B11 TiAg (101) [#129], film 10.8 angstroms in thickness; HSE06; electron work function: 4.06 eV
Hf4ZnGa [P4/mcc], (101) surface, 8.1 Å film; r2SCAN; mean nearest-neighbour distance: 2.734 Å; film thickness (nucleus to nucleus): 6.577 Å; shortest nearest-neighbor distance: 2.519 Å
YPt4Ge (001) [#51], film 13.7 angstroms in thickness; r2SCAN+SOC; electron work function: 3.80 eV
rock-salt yttrium nitride [#225], Si dopant on a N site, substitution level 1/27; r2SCAN; substitution energy: 6.45 eV
MgPb2S3 (001) [#71], film 12.2 angstroms in thickness; HSE06; calculated direct band gap: 1.942 eV
W2TiMoSe8 [#8], Nb dopant on a W site (site 2 of 2), substitution level 1/4; r2SCAN+D3(BJ)-ATM; DOS near EF (about ±0.4 eV): 0.436 states/eV per atom
chalcopyrite CuAlSe2 [I-42d]; vdW-DF3-opt2; calculated largest energy gap near the Fermi level: 0.864 eV; calculated highest occupied to lowest unoccupied eigenvalue gap: 0.864 eV [expt.: band gap 2.65 eV (chalcopyrite, 110 K, direct)]
SrI2 [R-3m], sheet, 1 layer; r2SCAN+D4; electron affinity: 2.44 eV
Fe13Ge3 [#221], Cr dopant on a Fe site (site 4 of 4), Cr doping level: 3.85%; PBEsol (remark: doubtful); DOS near EF (about ±0.4 eV): 0.935 states/eV per atom; spin polarization around the Fermi energy: 2.30 %; total magnetic moment per cell: 44.38 μ_B; maximum atom-resolved spin moment: 2.449 μ_B
UAs [Pm-3m], (110) surface, 12.2 Å film; LDA; electron work function: 3.73 eV
Ti2Pt2Pd [#127]; r2SCAN+SOC; DOS near EF (about ±0.4 eV): 0.625 states/eV per atom
Zr2CoSi (010) [#26], film 10.6 angstroms in thickness; HSE06; DOS near EF (about ±0.2 eV): 0.689 states/eV per atom